Computed values

Crystal	Symmetry	Method	Result
hexagonal barium palladium germanide Ba$_2$PdGe$_3$	P6/mmm	r2SCAN	share of sunlight that a flat surface absorbs 57 %; plasmonic quality −ε1/ε2 at 633 nm 0.00; reflectance at 633 nm 40 %; transmittance of daylight through a film 10 nm thick 40 %; contrast of the reflectance between polarisations at 633 nm 19 points; mean ε2 of the transitions between bands from 800 to 2500 nm 19.8
tetragonal cadmium arsenide Cd$_6$As	P4/mmm	r2SCAN+rVV10	share of sunlight that a flat surface absorbs 23 %; plasmonic quality −ε1/ε2 at 633 nm 0.83; reflectance at 633 nm 70 %; transmittance of daylight through a film 10 nm thick 21 %; contrast of the reflectance between polarisations at 633 nm 20 points; mean ε2 of the transitions between bands from 800 to 2500 nm 48.1
tetragonal As1 S3 Sc4	I4/mmm	r2SCAN	share of sunlight that a flat surface absorbs 43 %; transmittance of daylight through a film 200 nm thick 3 %
PdGa2	Fm-3m	r2SCAN	share of sunlight that a flat surface absorbs 22 %; plasmonic quality −ε1/ε2 at 633 nm 1.81; reflectance at 633 nm 79 %; transmittance of daylight through a film 10 nm thick 41 %; contrast of the reflectance between polarisations at 633 nm 0 points; mean ε2 of the transitions between bands from 800 to 2500 nm 18.7
Ta2W	I4/mmm	r2SCAN	share of sunlight that a flat surface absorbs 37 %; plasmonic quality −ε1/ε2 at 633 nm 0.00; reflectance at 633 nm 52 %; share of daylight that a film 10 nm thick passes 24 %
Pd2Sb	Fm-3m	r2SCAN	share of sunlight that a flat surface absorbs 29 %; plasmonic quality −ε1/ε2 at 800 nm 3.87; reflectance at 800 nm 89 %; transmittance of daylight through a film 10 nm thick 59 %; contrast of the reflectance between polarisations at 800 nm 0 points
hexagonal BaPbSn$_4$ intermetallic	P6/mmm	r2SCAN	share of sunlight that a flat surface absorbs 30 %; plasmonic quality −ε1/ε2 at 800 nm 0.66; reflectance at 800 nm 68 %; transmittance of daylight through a film 10 nm thick 19 %; contrast of the reflectance between polarisations at 800 nm 38 points
tetragonal Cs$_2$Au intermetallic	I4/mmm	r2SCAN+rVV10	share of sunlight that a flat surface absorbs 71 %; plasmonic quality −ε1/ε2 at 1064 nm 0.45; reflectance at 1064 nm 52 %; transmittance of daylight through a film 10 nm thick 92 %; contrast of the reflectance between polarisations at 1064 nm 15 points
CsZr2Te6	Immm	r2SCAN+rVV10	share of sunlight that a flat surface absorbs 59 %; plasmonic quality −ε1/ε2 at 633 nm 0.00; reflectance at 633 nm 33 %
L12 YPt3	Pm-3m	r2SCAN	share of sunlight that a flat surface absorbs 44 %; plasmonic quality −ε1/ε2 at 633 nm 0.00; reflectance at 633 nm 50 %; transmittance of daylight through a film 10 nm thick 12 %
orthorhombic yttrium zinc carbide Y$_3$ZnC	Cmcm	r2SCAN	share of sunlight that a flat surface absorbs 51 %; plasmonic quality −ε1/ε2 at 532 nm 0.00; reflectance at 532 nm 40 %; transmittance of daylight through a film 10 nm thick 42 %; contrast of the reflectance between polarisations at 532 nm 12 points; ratio of the second-greatest to the greatest of the three principal plasma energies 0.83
Li5Pt4Bi4	P-43m	r2SCAN+rVV10	share of sunlight that a flat surface absorbs 33 %; ratio of the second-greatest to the greatest of the three principal plasma energies 1
Li2MgIn3	Pmma	r2SCAN	share of sunlight that a flat surface absorbs 22 %; plasmonic quality −ε1/ε2 at 250 nm 2.28; reflectance at 250 nm 76 %; transmittance of daylight through a film 10 nm thick 16 %; contrast of the reflectance between polarisations at 250 nm 5 points
tetragonal LiMgSn$_4$ intermetallic	I4/mcm	r2SCAN	share of sunlight that a flat surface absorbs 20 %; transmittance of daylight through a film 10 nm thick 22 %
trigonal MgCu$_2$Al intermetallic	P3m1	r2SCAN	share of sunlight that a flat surface absorbs 30 %; plasmonic quality −ε1/ε2 at 250 nm 0.91; reflectance at 250 nm 57 %; transmittance of daylight through a film 10 nm thick 15 %; contrast of the reflectance between polarisations at 250 nm 6 points; ratio of the second-greatest to the greatest of the three principal plasma energies 0.74
tetragonal I1 Pt1 Se1	P4$_2$/mmc	r2SCAN+rVV10	share of sunlight that a flat surface absorbs 49 %; plasmonic quality −ε1/ε2 at 633 nm 0.00; reflectance at 633 nm 55 %; transmittance of daylight through a film 10 nm thick 44 %; contrast of the reflectance between polarisations at 633 nm 47 points; mean ε2 of the transitions between bands from 800 to 2500 nm 2.1